Simulation summary

Within PET-OMAD-S (machine-learned potential), a (10-10)-oriented In2AlP3 surface [P-3m1, no. 164] (film thickness 13.2 Å) is found to have a surface energy σ of 0.75 J/m2.
HfGeO4 [P21/m] was studied in LDA, where its enthalpy of formation equals -2.83 eV atom⁻¹.
Within PBE, the (11-20) surface of wurtzite ZnSe [P63mc] (8.1 Å film) is found to have an ionization potential of 5.86 eV. In experiments on ZnSe (F-43m), the ionisation energy is 6.7 eV (approximate value).
A neutral Ga-on-Y antisite in Y6AlGaC2 [Fm-3m] (30-atom cell, from the pure elements) was studied in PET-OMat-S+D3(BJ) (machine-learned potential), where its formation enthalpy equals 1.53 eV.